Simulation summary

We ran r2SCAN on the V_Ti–S complex in TiC (titanium(IV) carbide) in Fm-3m (S with 5 Ti and 6 C neighbors, host C shifted to off-lattice positions) and found that its shortest S-Ti distance is 2.29 Å, its shortest S-C distance is 2.59 Å, its distance of S from the nearest ideal C site (a vacated one) is 0.00 Å and its distance of S from the nearest vacated Ti site is 2.2 Å.